First-principles data

BaPdPt2In4 [R-3m] was studied in r2SCAN, where its avg. Bader charge (Ba) equals 1.26 e, its avg. Bader charge (Pd) equals -0.49 e, its avg. Bader charge (Pt) equals -1.20 e and its avg. Bader charge (In) equals 0.41 e.
Y<sub>2</sub>Zn<sub>3</sub>In<sub>3</sub> intermetallic [Pmmm] was studied in r2SCAN, where its avg. Bader charge (Y) equals 1.49 e, its avg. Bader charge (Zn) equals -0.46 e and its avg. Bader charge (In) equals -0.53 e.
Cs<sub>3</sub>ZnH<sub>5</sub> (cesium zinc hydride) [I4/mcm] was studied in r2SCAN, where its avg. Bader charge (Cs) equals 0.79 e, its avg. Bader charge (Zn) equals 0.60 e and its avg. Bader charge (H) equals -0.59 e.
Ca2Ag3Al [P63/mmc] was studied in r2SCAN, where its avg. Bader charge (Ca) equals 1.35 e, its avg. Bader charge (Ag) equals -0.93 e and its avg. Bader charge (Al) equals 0.11 e.
Within r2SCAN, Cs<sub>3</sub>Tm(PO<sub>4</sub>)<sub>2</sub> [P-3m1] is found to have an avg. Bader charge (Cs) of 0.87 e, an avg. Bader charge (Tm) of 2.32 e, an avg. Bader charge (P) of 3.86 e and an avg. Bader charge (O) of -1.58 e.
Within r2SCAN, CaHfRh intermetallic [P4/nmm] is found to have an avg. Bader charge (Ca) of 1.31 e, an avg. Bader charge (Hf) of 1.25 e and an avg. Bader charge (Rh) of -2.57 e.
Within r2SCAN, GaSn<sub>3</sub> intermetallic [Cmcm] is found to have an avg. Bader charge (Ga) of -0.08 e and an avg. Bader charge (Sn) of 0.03 e.
Within r2SCAN+rVV10, CaLaO2I [P21/m] is found to have an avg. Bader charge (Ca) of 1.56 e, an avg. Bader charge (La) of 2.02 e, an avg. Bader charge (O) of -1.40 e and an avg. Bader charge (I) of -0.79 e.